compound; space group; system; theory; remark; result
rhombohedral BeZn4SSe4; R3m, #160; -; r²SCAN+rVV10; -; atomic volume 21 Å^3/atom
tetragonal Sc2InYN4; P4mm, #99; -; PET-MAD-S 1.6 (machine-learned potential); -; E_f -1.6 eV/atom
cubic ordered Sc0.75In0.25N; Pm-3m, #221; external pressure of 7.5 GPa; DFT (PBEsol); -; calculated energy band gap 0.2 eV
B2 AuMg; -; +2.25% equibiaxial strain in (001); WC; without LO-TO splitting; ω_max(Γ) 211 1/cm
tetragonal Mn2OsAl3; P4/mmm, #123; -; MACE-MPA-0 (machine-learned potential); -; "C44 110.2 GPa; polycrystalline Poisson's ratio ν (Hill average) 0.257; longitudinal sound velocity v_l (polycrystalline) 5.243 km s⁻¹; isotropic aggregate V_S 2.997 km s⁻¹; θ_D from elastic constants 416.1 K"
tetragonal MgAlIn2; I-4m2, #119; -3% equibiaxial strain in (001); DFT (PBEsol); -; minimum optical phonon frequency ω_min at the Γ point (imaginary modes negative) 76.05 1/cm
monoclinic Ca3AlGa2Si2NbO14; C2, #5; +0.5% uniaxial strain parallel to [100]; r2SCAN meta-GGA; -; "d_max from Ga to its first coordination shell 1.860 Å; mean lateral strain ε_lat -0.144 %"
hexagonal YAgAs; P6_3/mmc, #194; -; HSE06 hybrid DFT; -; θ_D from elastic constants 251.0 K
cubic SrSnF6; Fm-3m, #225; -; DFT-LDA; -; electron effective mass m* 0.69 m0
CsAsH2; Cm; -; RPA@r²SCAN; doubtful: it includes the strain energy of another functional's geometry; E_f -0.3 eV/atom
monoclinic ordered Mg0.25Zn0.25Cd0.5Te; Cm, #8; -; DFT (PBEsol); -; "longitudinal sound velocity v_l (polycrystalline) 3.411 km s⁻¹; isotropic aggregate V_S 1.687 km s⁻¹; θ_D from elastic constants 177.1 K"
tetragonal Mg4GeS5; I4, #79; -; DFT (PBEsol); -; atomic volume 18 Å^3/atom
cubic NaCaCdP; F-43m, #216; -; HSE06 hybrid DFT; -; "density 3.660 g/cc; mean nearest-neighbor separation 3.122 Å; lattice constant a 7.209 Å; avg. NN distance at the P site (8 neighbors) 3.122 Å"
orthorhombic ordered In0.25Al0.75As0.25Sb0.75; Amm2, #38; -; DFT (PBEsol); -; "direction-averaged hole mass m_h (harmonic mean) 0.124 m0; Hill shear modulus 28.26 GPa; Hill Young's modulus E_H 72.24 GPa; polycrystalline Poisson's ratio ν (Hill average) 0.278; H_V (empirical estimate) 4.268 GPa"
orthorhombic ordered Cd0.2Zn0.8Se0.2Te0.8; Imm2, #44; -; MACE-MPA-0 (machine-learned potential); -; minimum optical phonon frequency ω_min at the Γ point (imaginary modes negative) 39.25 1/cm
trigonal Au2Al3; P-3m1, #164; -; r2SCAN meta-GGA; -; "density 8.941 g/cc; mean nearest-neighbor separation 2.578 Å; lattice constant a 4.282 Å; lattice constant c 5.554 Å; avg. NN distance at the Au site (11 neighbors) 2.872 Å"
tetragonal Y2SbTe; P4/mmm, #123; lattice parameters set to In2SbTe values; r2SCAN meta-GGA; -; ρ(300 K) 22 μΩ-cm
B20 PdAl; -; +2% equibiaxial strain in (001); HSEsol; without LO-TO splitting; ω_max(Γ) 341 1/cm
monoclinic TaNb2Mo3Al2; C2, #5; -; SevenNet-l3i5 (machine-learned potential); -; E_f -0.2 eV/atom
rhombohedral Sc2IrNi3; R-3m, #166; -; TM; doubtful: it includes the strain energy of another functional's geometry; E_f -0.6 eV/atom
Ag2NiGeS4; I-4; -; PET-OMat-S (machine-learned potential); -; atomic volume 21 Å^3/atom
tetragonal Sr4PtAu; P4/mmm, #123; -; PET-OMat-S (machine-learned potential); -; compression modulus 31 GPa
tetragonal In2BiSb; P4mm, #99; -; r2SCAN meta-GGA; doubtful: it relaxed to a cell whose proportions differ from the given one's by over 8%; atomic volume 31 Å^3/atom
tetragonal CdLaCuGa2; I-4m2, #119; -; r2SCAN meta-GGA; -; ρ(300 K) 16 μΩ-cm